DFT results

Compound  Space group  Theory  Computed band gap [eV]
tetragonal SnAlMn  #107  HISS  1.91